First-principles data

Compound & Space group & Case & Functional & Remark & Result \\
\hline
AuBaIn₃ & No. 107 & (110) plane strained biaxially by +2% & LDA (VWN) & - & density of states within about 0.2 eV of the Fermi level 0.419 states/eV per atom \\
Cd₃Mn₂SeTe₄ & No. 119 & - & CAM-B3LYP & not the ground state & largest spin moment on one atom 4.630 μB \\
GaInS₂ & No. 15 & - & DFT-PBEsol & - & mean distance from Ga to its 4 nearest neighbours 2.297 Å \\
S₂SeSr₂ & No. 12 & - & r2SCAN+D4 & - & formation energy -1.89 eV per atom \\
Mo₂TaV & No. 65 & - & optB88-vdW & - & calculated band gap 0.00 eV \\
Mn₄ScTi & No. 216 & - & r2SCAN+rVV10 & doubtful & magnetic moment 1.70 μB per atom \\
TlSnCl₃ (thallium tin trichloride) & No. 148 & - & DFT (LDA) & - & volume 28.9 Å³ per atom \\
GaInP₂ & No. 166 & - & vdW-DF-cx & doubtful: it includes the strain energy of another functional's geometry & formation energy -0.13 eV per atom \\